crystal, system, functional, remark, result
Ge dangling bond back-bonded to two Ge and one O near the Al2O3/Ge(001) interface, "0.9 Å into the Ge from interface 1, the upper (001) face of Ge against Al2O3, total charge 0, reaction: Ge• + HF → Ge-F + H", HSE06, "one path at one site in one model; the released atom ends up bonded, not free; the products have a lower arrangement; not checked against measurements", E_FS relative to neutral DB + HF(g) -0.41 eV
a-In-Zn-O (cation ratio In:Zn = 1:2), "O atom (neighbours Zn at 2.01 Å (which has 4 O), Zn at 2.03 Å (5 O), In at 2.05 Å (4 O), In at 2.25 Å (4 O); 2.44 Å from the defect) at an O vacancy (charge 0; the missing O was bonded to 4 In; nearest metals In at 1.7 Å, In at 1.8 Å, In at 2.5 Å, Zn at 2.9 Å and In at 2.9 Å), 1 eV broadening, energy scale calibrated to ZnO's measured peak", LAK with a full core hole on r2SCAN geometries, such values missed their lab check; a learned potential made the glass; includes a lasting rearrangement of the glass, "O K-edge absorption onset at a cross section of 0.25 Mb 530.99 eV; E_centroid (O K-edge XAS, 528–548 eV) 538.59 eV; energy of the 1st of 4 peaks in the oxygen K-edge X-ray absorption spectrum 531.9 eV; O K-edge absorption peak energy (2nd of 4 peaks) 534.4 eV; O K-edge XANES peak position (peak 3 of 4) 537.6 eV; position of the 4th of 4 absorption peaks at the O K edge 541.6 eV"